Calculated properties

formula  space group  system  functional  remark  specific surface energy [J m-2]  lab value
ordered Zr0.5Ti0.5N  P-6m2  (11-20) slab, film 6.1 angstroms in thickness  PBEsol  -  2.7  -
Ag2PdSn  Pmmn  (100) slab, film 4.6 angstroms in thickness  PBE  doubtful: it includes the strain energy of another functional's geometry  0.6  -
InSe  Pnnm  (010) slab, film 11.1 angstroms in thickness  PET-OMAD-S+D3(BJ) (machine-learned potential)  -  0.7  -
wurtzite CdTe  P6_3mc  (10-10) slab, film 4.0 angstroms in thickness  PET-OMAD-S+D3(BJ) (machine-learned potential)  -  0.4  -
TaWMo  Fmm2  (010) slab, film 11.5 angstroms in thickness  PET-OMat-S (machine-learned potential)  -  2.8  -
Li2MgPb  P63/mmc  (0001) surface, 8.6 Å film  PET-OMat-S (machine-learned potential)  -  0.3  -
ordered Hf0.5Zr0.5Se2  R-3m  (11-20) slab, film 7.4 angstroms in thickness  PBEsol  -  0.4  -
ZnAl3C3  R3m  (11-20) slab, film 6.8 angstroms in thickness  r2SCAN  doubtful: it includes the strain energy of another functional's geometry  1.9  -
PtSeTe  P3m1  (11-20) slab, film 3.9 angstroms in thickness  PBEsol  -  0.7  -
baddeleyite TiO2  -  (001) slab, film 10.0 angstroms in thickness  LDA  doubtful: it includes the strain energy of another functional's geometry  1.5  TiO2 (rutile, P42/mnm): mean surface energy 2.2 J/m² (anhydrous surface)
Ga2AlNP2  Imm2  (100) slab, film 3.6 angstroms in thickness  PET-MAD-S 1.6 (machine-learned potential)  -  0.7  -
MgZn4SSe4  R3m  (11-20) surface, 4.0 Å film  PBE  -  0.2  -
CoFe  R-3m  (11-20) slab, film 3.7 angstroms in thickness  PET-OMat-S (machine-learned potential)  -  2.4  -
ordered W0.75Mo0.25Si2  Cmmm  (010) slab, film 3.9 angstroms in thickness  r2SCAN  -  2.5  -
CoCuAl2  Cmme  (110) surface, 6.4 Å film  MACE-MPA-0 (machine-learned potential)  -  1.4  -
Ca4PSbO  I4mm  (100) slab, film 4.5 angstroms in thickness  LDA  -  0.9  -
orthorhombic tridymite (SiO2)  C222_1  (110) slab, film 4.4 angstroms in thickness  PBEsol  -  0.6  SiO2 (amorphous): mean surface energy 0.26 J/m² (siloxane (Si-O-Si) surface)
rh-In2O3  -  (0001) slab, film 9.8 angstroms in thickness  PBE  -  1.0  -
Pb4CdTe5  I4/m  (110) slab, film 21.2 angstroms in thickness  PET-OMAD-S (machine-learned potential)  -  0.3  -
KSbS2  C2/c  (001) slab, film 8.9 angstroms in thickness  PBE  -  0.1  -
Y2Sc3AlN6  C2/m  (010) surface, 4.9 Å film  LDA  doubtful: it includes the strain energy of another functional's geometry  3.0  -
AuInSn  R-3m  (11-20) slab, film 9.3 angstroms in thickness  PBE  doubtful: it includes the strain energy of another functional's geometry  0.5  -
PVO4  I-4  (100) slab, film 10.5 angstroms in thickness  WC  doubtful: it includes the strain energy of another functional's geometry  0.7  -
eta-AuSn4  Ccce  (001) surface, 6.7 Å film  PBEsol  -  0.7  -
Li2MgZrO4  I-4m2  (100) slab, film 10.5 angstroms in thickness  optB86b-vdW  doubtful: it includes the strain energy of another functional's geometry  1.1  -
breithauptite (NiSb)  P6_3/mmc  (11-20) slab, film 7.8 angstroms in thickness  revPBE  -  0.8  -
B2AsSb  P3m1  (11-20) surface, 5.3 Å film  PBEsol+D3(BJ)  doubtful: it includes the strain energy of another functional's geometry  1.6  -
rock salt ZrN  -  (001) slab, film 20.5 angstroms in thickness  PBEsol  -  1.6  -
BaCa2S3  P-3m1  (11-20) surface, 4.1 Å film  PBE+D4  doubtful: it includes the strain energy of another functional's geometry  0.7  -
Zr3CN2  P-3m1  (10-10) surface, 8.5 Å film  PET-MAD-S 1.6 (machine-learned potential)  -  2.9  -
YScN2  C2/m  (010) slab, film 6.6 angstroms in thickness  SevenNet-0 (machine-learned potential)  -  1.9  -
δ′-NbN  P63/mmc  (10-10) surface, 10.3 Å film  PET-OMAD-S (machine-learned potential)  -  1.9  -